First-principles data

- oxygen-doped 2H-MoSe₂ (P63/mmc) at a doping level of 6.7×10²⁰ atoms/cm³ (2.08% Se-site substitution), bulk layered material, ordered neutral dopants, lattice constants fixed at pristine r2SCAN+rVV10 values, SOC neglected: TASK on r2SCAN+rVV10 geometries (remark: not checked against measurements) number of itinerant carriers in the host bands per dopant 0.00
- gaseous C2H5F, name: fluoroethane: binary-encounter-Bethe (BEB) theory on G0W0 levels//ωB97X-D3(BJ) (remark: not checked against measurements) energy of the electron-impact ionisation cross-section maximum 89 eV
- atomic S on the bare (-111) surface of monoclinic HfO₂, coverage of 0.76 nm⁻²: ωB97M-V//r2SCAN+rVV10 (remark: not checked against measurements) adsorbate binding energy E_b (more negative = stronger binding) -2.58 eV
- first TS in water-mediated Si-Si bond cleavage of the silicon cluster Si(SiH₃)F₂-SiH₃ in aqueous solution, 2 further explicit waters, in pure water, associative path; at this point: Si-O forms and H transfer: B3LYP-D4/C-PCM Si–Si distance to the leaving group 2.411 Å, magnitude of the imaginary wavenumber 84 1/cm, length of the forming Si–O bond 1.807 Å, attack angle relative to the bond to the leaving group 92 °
- a-InGaO (In:Ga = 1:2), O atom (bonded to 1 In and 2 Ga at 1.83 to 2.16 Å) (the higher in coupling of 2 such), quenched structure 6, no defects: LAK on r2SCAN geometries (remark: such values missed their lab check; a learned potential made the glass) C_Q(¹⁷O) 5.14 MHz
- RhH(CO)₄* on CO-precovered Rh(111), 6.0 CO nm⁻², A = 1.01 nm²: rev-vdW-DF2 (remark: a ligand is bound by another atom than usual; an adsorbed state may be short-lived; it may split as it lands) shortest rhodium-rhodium bond from adsorbate to surface 2.92 Å, shortest interfacial C–Rh bond, adsorbate C to surface Rh 2.01 Å, shortest interfacial H–Rh bond, adsorbate H to surface Rh 1.71 Å, d_max(Rh-C) within the adsorbate 2.05 Å, d_max(C-O) within the adsorbate 1.21 Å, Rh–O bond length in the adsorbate 2.37 Å
- (110)-oriented SrZrO₃/BaZrO₃ perovskite superlattice, alternating 1 and 1 cation planes, zero stress: HSE06 on r2SCAN+rVV10 geometries (remark: not checked against measurements) total energy minus the combined energy of 0.5 SrZrO₃ and 0.5 BaZrO₃, each in the perovskite structure 53.8 meV per formula unit
- gaseous HOCH2CH2OH, name: ethylene glycol: binary-encounter-Bethe (BEB) theory on G0W0 levels//ωB97X-D3(BJ) (remark: not checked against measurements) rate coefficient for ionization by electron impact (Maxwell–Boltzmann distribution, k_BT_e = 2 eV) 1.2e-16 m³/s, rate coefficient for ionization by electron impact (Maxwell–Boltzmann distribution, k_BT_e = 3 eV) 1.2e-15 m³/s, rate coefficient for ionization by electron impact (Maxwell–Boltzmann distribution, k_BT_e = 5 eV) 9.2e-15 m³/s, rate coefficient for ionization by electron impact (Maxwell–Boltzmann distribution, k_BT_e = 10 eV) 5.5e-14 m³/s